DFT results

Zn3CdAl2P2N8 (space group P1) | r2SCAN+SOC | volume 10.8 Å³/atom